With r²SCAN, we obtain for Sb at a substitutional site (SbMo) in molybdenum (Mo) (Im-3m) a point-defect relaxation volume from a 216-site supercell calculation of 3.9 Å³, a d$_{min}$(defect–Mo) of 2.80 Å and a Bader charge on the Sb point-defect atom of -0.50 e.
With HSE, we obtain for interstitial H next to interstitial O in 4H-SiC (P63mc) (in its lowest form at each charge) (remark: not checked against measurements) a defect relaxation volume in charge state +1 at E$_{F}$ = E$_{VBM}$ of 11.2 Å³, a V$_{rel}$ (q = +1, E$_{F}$ = CBM) of 11.6 Å³, a strain derivative of the defect formation energy, dE_f/dε, for biaxial tension in the (001) plane, q = +1, E$_{F}$ at the VBM of -360 meV/%, a minimum ∂E$_{form}$/∂ε over orientations, uniaxial tension along [100] with lateral relaxation, charge state +1, Fermi level at E$_{v}$ of -186 meV/% and a max. dE_f/dε over orientations (uniaxial stress ∥ [100], tensile ε > 0, q = +1, E$_{F}$ = E$_{VBM}$) of -56 meV/%.
Calculations on a substitutional Si impurity at the Al site next to a substitutional O impurity at the N site (SiAl–ON) in aluminium nitride (AlN) (in its lowest form at each charge) with r²SCAN (remark: not checked against measurements) yield a defect relaxation volume in charge state -1 at E$_{F}$ = E$_{VBM}$ of 3.3 Å³, a V$_{rel}$ (q = -1, E$_{F}$ = CBM) of -3.4 Å³, a strain derivative of the defect formation energy, dE_f/dε, for biaxial tension in the (001) plane, q = -1, E$_{F}$ at the VBM of -108 meV/%, a minimum ∂E$_{form}$/∂ε over orientations, uniaxial tension along [100] with lateral relaxation, charge state -1, Fermi level at E$_{v}$ of -59 meV/% and a max. dE_f/dε over orientations (uniaxial stress ∥ [100], tensile ε > 0, q = -1, E$_{F}$ = E$_{VBM}$) of 2 meV/%.
Calculations on a substitutional Ta impurity at the Mo site (TaMo) in α-moly disilicide (I4/mmm) with r²SCAN (remark: not checked against measurements) yield an Ω$_{rel}$ of 2.9 Å³, a dE_f/dε for biaxial strain in the (001) plane, tension positive of -26 meV/% and a ∂E$_{form}$/∂ε for [100] uniaxial loading with free lateral relaxation, tensile strain positive of -10 meV/%.
Calculations on Ca on Nb's site in Nb (Im-3m) with r²SCAN yield a point-defect relaxation volume from a 216-site supercell calculation of 10.1 Å³, a d$_{min}$(defect–Nb) of 3.01 Å and a Bader charge on the Ca point-defect atom of 1.10 e.
With DD-r2SCAN, we obtain for a substitutional F impurity at the O site (FO) in hafnium dioxide (HfO$_{2}$) (Pca2$_{1}$) (in its lowest form at each charge) (remark: not checked against measurements) a defect relaxation volume in charge state -1 at E$_{F}$ = E$_{VBM}$ of 4.3 Å³, a V$_{rel}$ (q = -1, E$_{F}$ = CBM) of 2.5 Å³, a strain derivative of the defect formation energy, dE_f/dε, for biaxial tension in the (001) plane, q = -1, E$_{F}$ at the VBM of 17 meV/% and a linear coefficient of E$_{f}$(ε) for uniaxial stress in the [100] direction, ε > 0 in tension, charge state -1, ε$_{F}$ at the VBM of 24 meV/%.
With r²SCAN, we obtain for a substitutional B impurity at the Si site (BSi) in sinoite (disilicon dinitride oxide) (in its lowest form at each charge) (remark: not checked against measurements) a relaxation volume of the defect with charge 0 of -9.3 Å³.
Calculations on a substitutional Ar impurity at the Ru site (ArRu) in ruthenium monoaluminide (RuAl) (Pm-3m) with r²SCAN yield a point-defect relaxation volume from a 216-site supercell calculation of 12.9 Å³, a d$_{min}$(defect–Al) of 2.80 Å and a Bader charge on the Ar point-defect atom of -0.27 e.
Calculations on an arsenic–aluminum divacancy (VAs–VAl) in aluminium arsenide (AlAs) (in its lowest form at each charge) with r²SCAN (remark: not checked against measurements) yield a defect relaxation volume in charge state +1 at E$_{F}$ = E$_{VBM}$ of 2.9 Å³, a V$_{rel}$ (q = +1, E$_{F}$ = CBM) of -0.3 Å³, a biaxial strain coefficient of the defect formation energy ((001) plane, tensile positive), lowest value over all orientations, charge state +1, Fermi energy at the valence-band edge of -50 meV/%, a (dE_f/dε_∥)_max over orientations, (001) biaxial strain, tension positive, q = +1, E$_{F}$ = E$_{VBM}$ of 4 meV/%, a minimum ∂E$_{form}$/∂ε over orientations, uniaxial tension along [110] with lateral relaxation, charge state +1, Fermi level at E$_{v}$ of -48 meV/% and a max. dE_f/dε over orientations (uniaxial stress ∥ [110], tensile ε > 0, q = +1, E$_{F}$ = E$_{VBM}$) of 9 meV/%.
With r²SCAN, we obtain for an interstitial H atom next to a substitutional O impurity at the F site ($\mathrm{H_{i}}$–$\mathrm{O_{F}}$) in cubic calcium difluoride (in its lowest form at each charge) (remark: not checked against measurements) a relaxation volume of the defect with charge 0 of 4.2 Å³, a strain derivative of the formation energy in charge state 0 under tensile biaxial strain in the (001) plane of -34 meV/%, a strain derivative of the defect formation energy for uniaxial stress along [110] (tensile strain positive), charge state 0, minimum over defect orientations of -21 meV/% and a strain derivative of the defect formation energy for uniaxial stress along [110] (tensile strain positive), charge state 0, maximum over defect orientations of 3 meV/%.
Calculations on Sn on As's site in zinc-blende GaAs (F-43m) (in its lowest form at each charge) with HSE yield a defect relaxation volume in charge state -1 at E$_{F}$ = E$_{VBM}$ of 12.9 Å³, a V$_{rel}$ (q = -1, E$_{F}$ = CBM) of -5.9 Å³, a strain derivative of the defect formation energy, dE_f/dε, for biaxial tension in the (001) plane, q = -1, E$_{F}$ at the VBM of -67 meV/% and a linear coefficient of E$_{f}$(ε) for uniaxial stress in the [110] direction, ε > 0 in tension, charge state -1, ε$_{F}$ at the VBM of -33 meV/%.
Calculations on a vacancy of In in CuAu-I ordered InGaAs2 (P-4m2) (an ordered alloy, in its lowest form at each charge) with HSE (remark: not checked against measurements) yield a defect relaxation volume in charge state -1 at E$_{F}$ = E$_{VBM}$ of -26.6 Å³, a V$_{rel}$ (q = -1, E$_{F}$ = CBM) of -43.2 Å³, a strain derivative of the defect formation energy, dE_f/dε, for biaxial tension in the (001) plane, q = -1, E$_{F}$ at the VBM of 255 meV/% and a sensitivity of the formation energy to tensile strain along [100] of the tetragonal unit cell with transverse directions stress-free, charge state -1, E$_{F}$ = VBM of 125 meV/%.
Calculations on an In monovacancy next to a substitutional Li impurity at the Zn site (VIn–LiZn) in indium gallium zinc oxide (InGaZnO$_{4}$) (P2/m) (with its cations ordered, in its lowest form at each charge) with DD-r2SCAN (remark: the pair may not be bound; not checked against measurements) yield a defect relaxation volume in charge state -3 at E$_{F}$ = E$_{VBM}$ of -0.9 Å³ and a V$_{rel}$ (q = -3, E$_{F}$ = CBM) of -12.0 Å³.
With r²SCAN, we obtain for an interstitial Cu atom ($\mathrm{Cu_{i}}$) in cobalt disilicide (CoSi$_{2}$) (Fm-3m) a point-defect relaxation volume from a 192-site supercell calculation of 6.7 Å³, a d$_{min}$(defect–Si) of 2.47 Å and a Bader charge on the Cu point-defect atom of 0.09 e.
With r²SCAN, we obtain for an interstitial Pd atom ($\mathrm{Pd_{i}}$) in gallium(III) nitride (GaN) (in the lowest form on its migration path) (remark: a rival form or path lies close; not checked against measurements) a defect relaxation volume in charge state +2 at E$_{F}$ = E$_{VBM}$ of 19.3 Å³ and a V$_{rel}$ (q = +2, E$_{F}$ = CBM) of 30.7 Å³.
With HSE, we obtain for a substitutional O impurity at the N site next to a substitutional O impurity at the N site (ON–ON) in β-trisilicon tetranitride (in its lowest form at each charge) (remark: not checked against measurements) a relaxation volume of the defect with charge 0 of 7.2 Å³, a strain derivative of the formation energy in charge state 0 under tensile biaxial strain in the (001) plane of -224 meV/%, a strain derivative of the defect formation energy for uniaxial stress along [100] (tensile strain positive), charge state 0, minimum over defect orientations of -84 meV/% and a strain derivative of the defect formation energy for uniaxial stress along [100] (tensile strain positive), charge state 0, maximum over defect orientations of -48 meV/%.
With GGA-PBEsol, we obtain for a Ge-vacancy complex (VCu–GeCu) in copper (Cu) (in the lowest form on its migration path) (remark: a rival form or path lies close; this method missed its lab check) an Ω$_{rel}$ of -1.0 Å³.
Calculations on a substitutional Cd impurity at the Co site (CdCo) in B20 cobalt monosilicide (P2$_{1}$3) with r²SCAN (remark: not checked against measurements) yield an Ω$_{rel}$ of 12.1 Å³, a dE_f/dε for biaxial strain in the (001) plane, tension positive of -230 meV/% and a ∂E$_{form}$/∂ε for [100] uniaxial loading with free lateral relaxation, tensile strain positive of -83 meV/%.
With r²SCAN, we obtain for an interstitial H atom next to an interstitial H atom ($\mathrm{H_{i}}$–$\mathrm{H_{i}}$) in gallium(III) antimonide (GaSb) (in its lowest form at each charge) (remark: not checked against measurements) a relaxation volume of the defect with charge 0 of 7.1 Å³, a strain derivative of the formation energy in charge state 0 under tensile biaxial strain in the (001) plane of -27 meV/% and a strain coefficient of the formation energy for uniaxial stress along [110], tension positive, charge state q = 0 of -13 meV/%.
With r²SCAN, we obtain for off-center O_Au in AuAl (P2$_{1}$/m) (the 2e Au site whose nearest neighbor is Al at 2.59 Å, cell with β = 92°) a point-defect relaxation volume from a 240-site supercell calculation of -3.8 Å³, a d$_{min}$(defect–Al) of 1.80 Å, an O defect-atom offset from the site center, Δr of 1.32 Å and a Bader charge on the O point-defect atom of -1.81 e.
Calculations on Se on Si's site in diamond cubic Si (Fd-3m) (in its lowest form at each charge) with r²SCAN yield a defect relaxation volume in charge state +2 at E$_{F}$ = E$_{VBM}$ of 6.0 Å³, a V$_{rel}$ (q = +2, E$_{F}$ = CBM) of 0.3 Å³, a strain derivative of the defect formation energy, dE_f/dε, for biaxial tension in the (001) plane, q = +2, E$_{F}$ at the VBM of -46 meV/% and a linear coefficient of E$_{f}$(ε) for uniaxial stress in the [110] direction, ε > 0 in tension, charge state +2, ε$_{F}$ at the VBM of -21 meV/%.
With DD-r2SCAN, we obtain for F on O's site in HfSiO4 (I41/amd) (in its lowest form at each charge) (remark: not checked against measurements) a defect relaxation volume in charge state +1 at E$_{F}$ = E$_{VBM}$ of 1.0 Å³, a V$_{rel}$ (q = +1, E$_{F}$ = CBM) of 4.9 Å³, a strain derivative of the defect formation energy, dE_f/dε, for biaxial tension in the (001) plane, q = +1, E$_{F}$ at the VBM of -17 meV/%, a minimum ∂E$_{form}$/∂ε over orientations, uniaxial tension along [100] with lateral relaxation, charge state +1, Fermi level at E$_{v}$ of -38 meV/% and a max. dE_f/dε over orientations (uniaxial stress ∥ [100], tensile ε > 0, q = +1, E$_{F}$ = E$_{VBM}$) of 22 meV/%.
With r²SCAN, we obtain for a substitutional Rh impurity at the Zr site (RhZr) in baddeleyite (zirconium oxide) (in its lowest form at each charge) (remark: not checked against measurements) a defect relaxation volume in charge state -3 at E$_{F}$ = E$_{VBM}$ of 8.0 Å³, a V$_{rel}$ (q = -3, E$_{F}$ = CBM) of 7.6 Å³, a strain derivative of the defect formation energy, dE_f/dε, for biaxial tension in the (001) plane, q = -3, E$_{F}$ at the VBM of -249 meV/% and a linear coefficient of E$_{f}$(ε) for uniaxial stress in the [100] direction, ε > 0 in tension, charge state -3, ε$_{F}$ at the VBM of -138 meV/%.
With DD-r2SCAN, we obtain for Li on Mg's site next to a vacancy of O in MgO (Fm-3m) (in its lowest form at each charge) (remark: not checked against measurements) a defect relaxation volume in charge state +1 at E$_{F}$ = E$_{VBM}$ of 2.6 Å³, a V$_{rel}$ (q = +1, E$_{F}$ = CBM) of 13.0 Å³, a biaxial strain coefficient of the defect formation energy ((001) plane, tensile positive), lowest value over all orientations, charge state +1, Fermi energy at the valence-band edge of -67 meV/%, a (dE_f/dε_∥)_max over orientations, (001) biaxial strain, tension positive, q = +1, E$_{F}$ = E$_{VBM}$ of -28 meV/%, a minimum ∂E$_{form}$/∂ε over orientations, uniaxial tension along [110] with lateral relaxation, charge state +1, Fermi level at E$_{v}$ of -31 meV/% and a max. dE_f/dε over orientations (uniaxial stress ∥ [110], tensile ε > 0, q = +1, E$_{F}$ = E$_{VBM}$) of -13 meV/%.
With r²SCAN, we obtain for interstitial Si in zinc-blende SiGe (F-43m) (an ordered alloy, in its lowest form at each charge) (remark: not checked against measurements) a relaxation volume of the defect with charge 0 of 15.2 Å³, a minimum dE_f/dε over defect orientations for biaxial tensile strain in the (001) plane, charge state 0 of -134 meV/%, an upper bound over defect orientations of the formation energy change per unit tensile biaxial strain in the (001) plane, defect charge 0 of -88 meV/%, a strain derivative of the defect formation energy for uniaxial stress along [110] (tensile strain positive), charge state 0, minimum over defect orientations of -119 meV/% and a strain derivative of the defect formation energy for uniaxial stress along [110] (tensile strain positive), charge state 0, maximum over defect orientations of -10 meV/%.
Calculations on C migration by the interstitial mechanism in ZrN (Fm-3m) (at rest C takes a site of N and pushes that atom out, at the highest saddle for diffusion in three dimensions, C next to 4 N and 4 Zr) with r²SCAN (remark: rough, from a coarse k-mesh) yield an Ω$_{rel}$ of 12.3 Å³.
With r²SCAN, we obtain for interstitial Si ($\mathrm{Si_{i}}$) in tungsten silicide (WSi$_{2}$) (I4/mmm) (remark: another form has nearly the same energy) a point-defect relaxation volume from a 225-site supercell calculation of 19.3 Å³ and a d$_{min}$(defect–Si) of 2.18 Å.
With GGA-PBEsol, we obtain for Ta at a substitutional site (TaNi) in nickel (Ni) (remark: the same calculation in RPBE missed its lab check) an Ω$_{rel}$ of 6.3 Å³, a dE_f/dε for biaxial strain in the (111) plane, tension positive of -127 meV/% and a ∂E$_{form}$/∂ε for [100] uniaxial loading with free lateral relaxation, tensile strain positive of -25 meV/%.
With GGA-PBEsol, we obtain for a substitutional Mn impurity at the Ni site (MnNi) in nickel disilicide (NiSi$_{2}$) (Fm-3m) (remark: not checked against measurements) an Ω$_{rel}$ of -4.8 Å³, a dE_f/dε for biaxial strain in the (001) plane, tension positive of 27 meV/% and a ∂E$_{form}$/∂ε for [100] uniaxial loading with free lateral relaxation, tensile strain positive of 8 meV/%.
With r²SCAN, we obtain for a substitutional Zr impurity at the Si site (ZrSi) in nickel monosilicide (NiSi) (Pnma) a point-defect relaxation volume from a 192-site supercell calculation of 9.8 Å³, a d$_{min}$(defect–Ni) of 2.44 Å, a Zr defect-atom offset from the site center, Δr of 0.33 Å and a Bader charge on the Zr point-defect atom of 1.62 e.
Calculations on an interstitial N atom ($\mathrm{N_{i}}$) in zirconium trialuminide (Al$_{3}$Zr) (Pm-3m) with r²SCAN yield a point-defect relaxation volume from a 216-site supercell calculation of 6.5 Å³, a d$_{min}$(defect–Al) of 2.01 Å and a Bader charge on the N point-defect atom of -2.72 e.
Calculations on an interstitial H atom next to a substitutional N impurity at the O site ($\mathrm{H_{i}}$–$\mathrm{N_{O}}$) in alpha-aluminium oxide (in its lowest form at each charge) with HSEsol (remark: not checked against measurements) yield a defect relaxation volume in charge state +1 at E$_{F}$ = E$_{VBM}$ of 4.5 Å³ and a V$_{rel}$ (q = +1, E$_{F}$ = CBM) of 12.5 Å³.